Simulation summary

| crystal | symmetry | system | theory | remark | result |
|---|---|---|---|---|---|
| P-phase Cu2MoS4 | - | vanadium on the Cu site | r2SCAN+rVV10 with HSE06 band edges | further charges may be stable | E_ZPL (electron capture, initial charge +1) 1.35 eV; structural relaxation energy after a defect of charge +1 captures an electron 0.03 eV; emission peak energy for radiative electron capture in charge state +1 1.32 eV; photoluminescence linewidth at 300 K for recombination of a conduction-band electron with the defect in charge state +1 0.09 eV |
| Ag3PS4 | Pmn21, No. 31 | point defect Ni_Ag, site 4b, x/a = 0.22, y/b = 0.3, z/c = 0.45 | r2SCAN with HSE06 band edges | - | E_ZPL (electron capture, initial charge +1) 1.57 eV; structural relaxation energy after a defect of charge +1 captures an electron 0.18 eV; ⟨ħω⟩ (e⁻ capture, initial q = +1) 37 meV; lower limit on the Huang–Rhys factor for electron capture by a center of charge +1 4.9; classical ΔEb for nonradiative electron capture at charge +1 2.65 eV; emission peak energy for radiative electron capture in charge state +1 1.39 eV |
| monoclinic ZrO2 | P21/c | interstitial Zr | r2SCAN with HSE06 band edges | further charges may be stable | ZPL energy for hole capture by the +3 charge state 2.86 eV; dFC (hole capture, initial charge state +3) 0.81 eV; luminescence band maximum for radiative capture of a hole by the defect with charge +3 2.05 eV; 300 K emission peak width (FWHM) for capture of a VBM hole by the +3 charge state 0.60 eV |
| DyMoO4Cl | C2/m | Zr on Dy's site | r2SCAN with HSE06 band edges | further charges may be stable | ZPL energy for hole capture by the 0 charge state 2.38 eV; dFC (hole capture, initial charge state 0) 1.22 eV; mean energy of the phonons coupled to hole capture by a centre of charge 0 66 meV; lower-bound estimate of the Huang–Rhys parameter S for hole trapping in charge state 0 18.5; classical hole capture barrier (q = 0) 0.28 eV; luminescence band maximum for radiative capture of a hole by the defect with charge 0 1.16 eV |